{"formula": "TlLaSeTe", "sg": "P-6m2, no. 187", "xc": "PBE0", "volume [Å³ per atom]": 35.2}
{"formula": "BiBa2KO5", "sg": "Immm, no. 71", "case": "-1% biaxial strain in the (010) plane", "xc": "LAK", "mean electron mass [electron masses]": 0.74}
{"formula": "YCuO3", "sg": "R-3c", "case": "-0.8% biaxial strain in the (0001) plane", "xc": "HSE12s", "calculated band gap [eV]": 0.00}
{"formula": "double perovskite Ba2MnWO6", "sg": "Fm-3m", "xc": "r²SCAN", "remark": "not the ground state", "Poisson's ratio (Hill average)": 0.296, "longitudinal speed of sound in a polycrystal [km/s]": 5.525, "transverse speed of sound in a polycrystal [km/s]": 2.972, "elastic Debye temperature [K]": 411.3}
{"formula": "Pt6MnCd5", "sg": "Immm, no. 71", "xc": "r²SCAN", "energy of formation [eV per atom]": -0.45}
{"formula": "Al2RuTi", "sg": "F-43m, no. 216", "case": "+2.25% biaxial strain in the (111) plane", "xc": "MVS", "calculated smallest direct gap [eV]": 0.856}
{"formula": "Ba2ZnGa", "sg": "Imm2", "xc": "HSE12s+SOC", "calculated band gap [eV]": 0.00}
{"formula": "RhLiCs2F6", "sg": "Fm-3m, no. 225", "xc": "GGA-PBEsol", "volume [Å³ per atom]": 15.3}
{"formula": "Mo2ZrHfN4", "sg": "P3m1, no. 156", "xc": "PBEsol+DMFT", "largest lasting moment of a d shell in the paramagnet [μB]": 0.158, "largest instantaneous moment of a d shell [μB]": 1.785, "mass enhancement of the quasiparticles": 1.129}
{"formula": "C18H8N4O2", "sg": "C2/m, no. 12", "xc": "r2SCAN+D3(BJ)", "remark": "doubtful", "hole mass (harmonic mean over directions) [m_e]": 1.923}
{"formula": "Ti2CoPd2Si4", "sg": "P-3m1", "xc": "GGA-PBEsol", "elastic constant C33 [GPa]": 226.2, "elastic constant C44 [GPa]": 3.09, "Poisson's ratio (Hill average)": 0.439}
{"formula": "CuCa8", "sg": "Fm-3m, no. 225", "xc": "PET-OMat-S (machine-learned potential)", "shear modulus (Hill average) [GPa]": 8.40, "Young's modulus (Hill average) [GPa]": 21.87, "elastic constant C11 [GPa]": 26.21, "elastic constant C12 [GPa]": 14.51, "elastic constant C44 [GPa]": 10.70, "Poisson's ratio (Hill average)": 0.302}